First-principles data

We ran rSCAN on Sr2MgGe2O7 melilite (under uniaxial strain of +0.5% in the [001] direction) and found that its computed band-gap energy is 4.31 eV.
We ran HSE06@PBE on In2AlAs3 in Cc and found that its computed band-gap energy is 1.05 eV.
We ran DFT (PBEsol) on FeCo2Pt in P-6m2 and found that its computed band-gap energy is 0.00 eV.
We ran PBEsol0 on ordered InSe0.5S0.5 in P-6m2 (P-6m2 chemical order, 33% hetero-pairs) and found that its computed band-gap energy is 1.77 eV.